Simulation summary

At the DFT (r2SCAN) level, NbV4Ni4P4 (I4/m) shows a computed band gap of 0.00 eV.

According to DFT (r2SCAN), a Ga2Ge3Mg3(114) slab (No. 62) has a work function of 4.18 eV.

At the DFT (r2SCAN) level, Ni2ZnSb (Fm-3m) shows a volume of 13.6 Å³ per atom.

According to r2SCAN+rVV10, an Ag2BeS4Sn(213) slab (No. 82) (remark: may be polar) has a surface energy of 0.70 J/m².